HfZrSi2O8 (P2) / DFT-r2SCAN / formation energy per atom: -3.17 eV atom⁻¹